Computed values

Cu (No. 225), Al_Cu + H_i defect complex, 108-site supercell, 2.03 Å apart, sharing 4 host neighbours, H beside 5 Cu / r2SCAN (remark: not checked against measurements) / E_bind (> 0 attractive, < 0 repulsive): -0.204 eV